Computed values

| crystal | symmetry | theory | remark | result |
|---|---|---|---|---|
| C₂SiTa | R3m, no. 160 | PET-MAD-S 1.6 (machine-learned potential) | without LO-TO splitting | highest Γ-point phonon frequency 785 cm⁻¹ |
| Al₆As₂PSb₃ | P3m1, no. 156 | r2SCAN meta-GGA | - | length of lattice vector a 4.168 Å; length of lattice vector c 20.46 Å |
| ordered HfSe₁.₅S₀.₅ | P3̄m1, no. 164 | GGA-PBE | - | orientationally averaged effective hole mass (harmonic average) 0.292 mₑ |
| Ge₄PdPt₃ | Pm, no. 6 | DFT-LDA | - | DOS within ~0.4 eV of E_F 0.268 states/eV per atom; formation energy referenced to the Pnma phases of PtGe and PdGe -8.661 meV per atom |